r²SCAN (free layers: 2, k points: 12, layers: 6) predicts that O₂ on a clean Rh monolayer on Ir(111) (remark: may be unconverged) has a work function before O2 arrives of 5.06 eV.